DFT results

PBEsol gives Bi1 Cu3 Te4 (I4/mmm) a calculated bandgap of 0.00 eV.

WC predicts that As2 Lu1 Na1 O7 (C2) has a calculated Eg^dir of 3.101 eV.